rev-vdW-DF2//r²SCAN+rVV10 predicts that the reaction O-TaCl4* + NH3 → O-TaCl3(NH2)* + HCl (co-reactant's ligand exchange; following O-H* + TaCl5 → O-TaCl4* + HCl; the grafted Ta is bonded to one O and one OH of the surface) on α-cristobalite SiO2(101) with 4.9 single silanols per nm² (1.63 nm² cell) (remark: not checked against measurements) has a pre-reaction adsorption energy, negative when bound of -1.40 eV, an energy change on going from the separated reactants to the separated products of 0.40 eV, a reaction energy for the lowest-energy site found, between separated reactants and separated products of 0.36 eV, a reaction energy to the adsorbed product state, referenced to the separated reactants, before desorption of 0.05 eV and an E_des of the gaseous product of 0.35 eV.

RPBE//r²SCAN+rVV10 predicts that the reaction NH3(g) → NH2* + H* (dissociative adsorption) at two neighbouring rebonded atoms at a step's foot (bare Si and bare Si) on clean vicinal Si(001)-2×1 with rebonded SB steps (4.73 nm² surface cell) (remark: not checked against measurements; other bonds change too; the steps were kept buckled, though a level form with spins is lower in some methods) has a pre-reaction adsorption energy, negative when bound of -1.15 eV and a reaction energy relative to the separated reactants of -1.90 eV.

rev-vdW-DF2//r²SCAN+rVV10 predicts that the reaction C2H4(g) → C2H4* (addition to dangling bonds; one C atom bonds to each site) at the two atoms of one dimer (bare Ge and bare Ge) on clean (001) surface of silicon with 2×1 periodicity (2.36 nm² surface cell) (remark: not checked against measurements) has a pre-reaction adsorption energy, negative when bound of -0.70 eV and a reaction energy relative to the separated reactants of -1.12 eV.